PBEsol gives tetragonal NiRh(100) surface (I4$_{1}$/amd) (9.0 Å slab) an average nearest-neighbour interatomic distance of 2.509 Å, a separation of the film's two opposite outermost atomic planes of 7.094 Å and a minimum nearest-neighbour distance of 2.487 Å.

r²SCAN gives monoclinic Pt$_{2}$WMo (C2/m) a mean atomic volume of 15 A^3/atom.

PBEsol+D3 predicts that a neutral P monovacancy (V$_{P}$) (next to 1 Al and 3 Ga) in trigonal Al$_{2}$GaP$_{3}$ (P3m1) (supercell of 24 atoms) (remark: doubtful: the moment doesn't fit the electron count, so bands are partly filled on this k-mesh) has a M$_{tot}$ per cell of 0.555 μB and a max. atomic spin moment m$_{s}$ of 0.100 μB.

HSE06 gives tetragonal Ni$_{5}$CoS$_{8}$ (I$\bar{4}$m2) an electronic DOS in a window of about ±0.4 eV centered on the Fermi energy of 0.315 states/eV per atom.

r2SCAN+SOC predicts that rhombohedral Mo$_{7}$V (R$\bar{3}$m) has an electronic DOS in a window of about ±0.4 eV centered on the Fermi energy of 0.524 states/eV per atom.

PBEsol predicts that monoclinic Mn$_{3}$TeO$_{8}$ (C2/m) (remark: not the ground state) has an electronic DOS in a window of about ±0.4 eV centered on the Fermi energy of 0.377 states/eV per atom, an electron spin polarization in an energy window around E$_{F}$ of -10.88 % and a max. atomic spin moment m$_{s}$ of 2.701 μB.

PBEsol predicts that Zr8AlIn3 (Imm2) has a bulk modulus K of 109 GPa.

HSE06 predicts that Si substituting for Al (Si$_{Al}$) in tetragonal AlMg$_{2}$NaS$_{4}$ (I$\bar{4}$2m) (substituted fraction x = 1/8) has a substitutional energy of 3.5 eV.